Simulation summary

Within r²SCAN, the (10-10) face of Mg1 Sb2 Zr1 (space group P-3m1, No. 164) (film 7.1 angstroms in thickness) is found to have a CBM depth below vacuum of 4.69 eV.